## gas-phase electron-impact dissociative ionization e + TaFCl₃ → TaFCl₂⁺ + Cl + 2e
PBE0-D3(BJ)//ωB97X-D3(BJ) results
remark: not checked against measurements
thermochemical reaction threshold ΔE(0 K): 12.03 eV

## gas-phase dissociative electron attachment e⁻ + SnHMe2 → SnMe2⁻ + H
r²SCAN-D4//ωB97X-D3(BJ) results
remark: not checked against measurements
thermochemical reaction threshold ΔE(0 K): 1.16 eV